compound, space group, case, method, remark, formation energy [eV]
angelellite (Fe4As2O11), "P-1, no. 2", "neutral vacancy on the Fe sublattice (site 2 of 2), relative to the pure elements, supercell of 34 atoms", DFT-r2SCAN, not the ground state, 5.8
Ba2Ag4InSn3, "P-4m2, no. 115", "neutral vacancy on the Ag sublattice (site 2 of 3), relative to the pure elements, supercell of 30 atoms", SevenNet-0 (machine-learned potential), -, 0.6
Ag4CuIn, "P4/mmm, no. 123", "neutral vacancy on the Cu sublattice, relative to the pure elements, supercell of 24 atoms", DFT-r2SCAN, -, 0.3
Mg3LaRh8, Cm, "neutral Mg-on-Rh antisite (site 2 of 4), 36-atom cell, from the pure elements", SG4, doubtful: it includes the strain energy of another functional's geometry, -0.3
MoIr2Co, "Amm2, no. 38", "neutral vacancy on the Ir sublattice (site 2 of 3), relative to the pure elements, supercell of 32 atoms", BEEF-vdW, doubtful: it includes the strain energy of another functional's geometry, 2.3
H2Cu3O2F4, "P21/c, no. 14", "neutral vacancy on the O sublattice, relative to the pure elements, supercell of 44 atoms", DFT-r2SCAN, not the ground state, 3.7
In4Bi3, R-3, "neutral In vacancy (site 2 of 3), 28-atom cell, In-rich", DFT-PBEsol, -, 0.5
Au4Zn3In, "P4/mmm, no. 123", "neutral vacancy on the Zn sublattice (site 1 of 3), relative to the pure elements, supercell of 32 atoms", DFT (LDA), doubtful: it includes the strain energy of another functional's geometry, 1.4
LaZnHfAs3, "P21/m, no. 11", "neutral As-on-Zn antisite defect, relative to the pure elements, supercell of 24 atoms", DFT-r2SCAN, -, 2.3
Zr4TaN4, "I4/m, no. 87", "neutral vacancy on the Zr sublattice, relative to the pure elements, supercell of 36 atoms", DFT-HSE06, doubtful: it includes the strain energy of another functional's geometry, 4.0
WCo2Ni, "P4/mmm, no. 123", "neutral vacancy on the Co sublattice, relative to the pure elements, supercell of 32 atoms", PET-OMat-S (machine-learned potential), -, 1.9
Sr3Ag2Fe2O5S2, "I4/mmm, no. 139", "neutral vacancy on the O sublattice (site 2 of 2), relative to the pure elements, supercell of 28 atoms", WC, not the ground state; doubtful: it includes the strain energy of another functional's geometry, 3.8
In2NP, "Cm, no. 8", "neutral vacancy on the In sublattice (site 1 of 6), relative to the pure elements, supercell of 36 atoms", PET-OMat-S (machine-learned potential), -, 3.2
Hf5MoSi4, "P4/m, no. 83", "neutral Hf self-interstitial, relative to the pure elements, supercell of 30 atoms", MS1, doubtful: it includes the strain energy of another functional's geometry, 4.1
TaWS3Se, -, "neutral vacancy on the W sublattice in a sheet, relative to the pure elements, supercell of 36 atoms", DFT-HSE06, doubtful: it includes the strain energy of another functional's geometry, 5.6
InAl5P4As2, "Pm, no. 6", "neutral vacancy on the P sublattice (site 3 of 4), relative to the pure elements, supercell of 24 atoms", PET-MAD-S 1.6 (machine-learned potential), -, 3.0
Y3AlO6, R-3, "neutral Al-on-Y antisite, 40-atom cell, from the pure elements", DFT-PBEsol, -, 2.9
RhPt2Zn4, "I4/mmm, no. 139", "neutral vacancy on the Rh sublattice, relative to the pure elements, supercell of 28 atoms", DFT-HSE06, doubtful: it includes the strain energy of another functional's geometry, 2.3
RuSeTe, P213, "neutral Se-on-Ru antisite, 24-atom cell, from the pure elements", DFT-HSE06, doubtful: it includes the strain energy of another functional's geometry, 4.8
CaAl2As2, "R-3m, no. 166", "neutral As-on-Al antisite defect, relative to the pure elements, supercell of 65 atoms", r2SCAN+D4, doubtful: it includes the strain energy of another functional's geometry, 2.0
Ca2Zn6Si3, P31m, "neutral Zn vacancy (4-fold site), 33-atom cell, from the pure elements", MS-PBEl, doubtful: it includes the strain energy of another functional's geometry, 1.2
BaMg4GeSi2, "P4/mmm, no. 123", "neutral Mg-on-Si antisite defect, relative to the pure elements, supercell of 32 atoms", DFT-PBEsol, -, 1.6
RuPt14Pd, P4/mmm, "neutral Pt vacancy (site 1 of 5), 32-atom cell, from the pure elements", r2SCAN+SOC, doubtful: it includes the strain energy of another functional's geometry, 0.5
Pb3SnSeTe3, "Pmm2, no. 25", "neutral Te self-interstitial, relative to the pure elements, supercell of 32 atoms", OFR2, doubtful: it includes the strain energy of another functional's geometry, 1.0
Al5BN3As3, P3m1, "neutral B-on-Al antisite (site 1 of 5), 48-atom cell, from the pure elements", vdW-DF3-opt1, doubtful: it includes the strain energy of another functional's geometry, 3.5
TlCu2InCl6, R-3, "neutral He interstitial, 40-atom cell, from the pure elements", MACE-MPA-0 (machine-learned potential), -, 0.0
Y3IrRhPtZn3, "P3, no. 143", "neutral Rh self-interstitial, relative to the pure elements, supercell of 27 atoms", DFT-r2SCAN, -, 1.3
Hf2Co12Si7, "P-6, no. 174", "neutral vacancy on the Co sublattice (9-fold site), relative to the pure elements, supercell of 42 atoms", DFT-PBEsol, doubtful, 2.1
Mo12PtAg2Al, "P2/m, no. 10", "neutral Mo-on-Ag antisite defect (site 2 of 2), relative to the pure elements, supercell of 32 atoms", SevenNet-0 (machine-learned potential), -, -1.4
CsRbSn2O3, "R-3m, no. 166", "neutral vacancy on the Rb sublattice, relative to the pure elements, supercell of 28 atoms", BEEF-vdW, doubtful: it includes the strain energy of another functional's geometry, 2.5
YSc5InN7, "Cm, no. 8", "neutral Y-on-Sc antisite defect (site 3 of 5), relative to the pure elements, supercell of 28 atoms", DFT-PBEsol, -, 0.7
MoRh2Al, P4/mmm, "neutral Mo vacancy, 32-atom cell, from the pure elements", DFT-PBEsol, -, 3.3